Calculated properties

compound	case	functional	remark	result
amorphous oxide with a metal composition of In:Ga:Zn = 5:1:3	O atom (bonded to 2 In, 1 Ga and 1 Zn; 2.95 Å from the defect) at an O vacancy holding two H (charge +2; as one H on metal and a hydroxyl; the missing O was bonded to 2 In, 1 Ga and 1 Zn; nearest metals In at 2.2 Å, Zn at 2.2 Å, In at 2.3 Å, Ga at 2.3 Å and In at 3.4 Å)	HSE06 on r²SCAN geometries	such values missed their lab check; a learned potential made the glass	quadrupole coupling C_Q of ¹⁷O -2.27 MHz
amorphous In-Zn oxide (In:Zn = 5:1)	O atom (neighbours In at 2.08 Å (which has 4 O), In at 2.10 Å (5 O), In at 2.17 Å (6 O); 2.49 Å from the defect) at interstitial H (charge -1; as H on metal; nearest metals In at 1.8 Å, In at 1.9 Å, In at 2.1 Å, Zn at 3.1 Å and In at 3.4 Å)	r2SCAN	such values missed their lab check; a learned potential made the glass; the structure isn't a minimum in HSE06; usually not the lowest form at this charge	quadrupole coupling C_Q of ¹⁷O 5.43 MHz; field-gradient asymmetry η 0.37
amorphous oxide with a metal composition of In:Ga:Zn = 1:4:1	O atom (bonded to 1 In, 1 Ga and 1 Zn at 1.81 to 2.08 Å), defect-free, quenched sample 4	HSE06 on r²SCAN geometries	such values missed their lab check; a learned potential made the glass	quadrupole coupling C_Q of ¹⁷O 5.35 MHz
amorphous GaZnO_x (Ga/Zn = 1/1)	O atom (bonded to 2 Ga and 1 Zn; 3.16 Å from the defect) at an O vacancy holding one H (charge +1; as H on metal; the missing O was bonded to 2 Ga and 1 Zn; nearest metals Ga at 1.8 Å, Zn at 2.0 Å, Ga at 3.1 Å, Ga at 3.5 Å and Zn at 3.6 Å)	r2SCAN	such values missed their lab check; a learned potential made the glass; the sign means little, as η is near 1	quadrupole coupling C_Q of ¹⁷O -4.87 MHz; field-gradient asymmetry η 0.91